Simulation summary

Compound  Space group  Case  Functional  Atomic volume [Å³/atom]
intermetallic Ta<sub>3</sub>Cr<sub>2</sub>Mo<sub>4</sub>  #164  +2.25% strain applied along the [1-100] axis  SevenNet-l3i5 (machine-learned potential)  15.8
zirconium niobium fluoride (ZrNbF<sub>6</sub>)  #225  -  SevenNet-0 (machine-learned potential)  19.2
intermetallic BaMgZn<sub>2</sub>  #160  +2% strain applied along the [0001] axis  r²SCAN  27.9
intermetallic Ni<sub>4</sub>AuIn  #12  P = 5 GPa  vdW-DF-C09  12.7